Calculated properties

We ran DFT-HSE06 on C on N's site next to a vacancy of N in wurtzite AlN (space group P63mc) (charge +1, spin 1/2, about Cs symmetry, nucleus: Al with 2 N at 1.84 Å and 1 C at 1.85 Å, 3.47 Å from the atom with the most spin) and found that its ²⁷Al quadrupolar coupling constant is 28.2 MHz, its η_EFG is 0.37, its net unpaired spin inside the atomic Voronoi polyhedron is 0.057 electrons, its s-orbital spin population in the atom's PAW sphere is -0.002 electrons, its p-orbital spin population in the atom's PAW sphere is 0.004 electrons and its d-orbital spin population in the atom's PAW sphere is 0.005 electrons.

We ran DFT-HSE06 on the Ge–H complex (Ge_Al–H_i) in sapphire (Al2O3) (charge -1, spin 1/2, about C3 symmetry, nucleus: Al with 6 O at 1.80 to 1.99 Å, 3.83 Å from the atom with the most spin, mean of 3 alike) and found that its ²⁷Al quadrupolar coupling constant is -4.72 MHz, its η_EFG is 0.62, its net unpaired spin inside the atomic Voronoi polyhedron is 0.002 electrons, its p-orbital spin population in the atom's PAW sphere is 0.001 electrons and its d-orbital spin population in the atom's PAW sphere is 0.001 electrons.